Computed values

HSE06 predicts that Ba2O12Si3Te2 in Fdd2 has a calculated band gap of 4.59 eV.